DFT results

* tetragonal TiMgLi2O4 (#139): HSE06 computed lowest direct bandgap 2.94 eV